Simulation summary

DFT-LDA predicts that antifluorite Na2Se has a Poisson's ratio (Voigt–Reuss–Hill average) of 0.258, a v_L (polycrystal) of 4.252 km s⁻¹, an isotropic aggregate V_S of 2.429 km s⁻¹ and a θ_D from elastic constants of 276.6 K.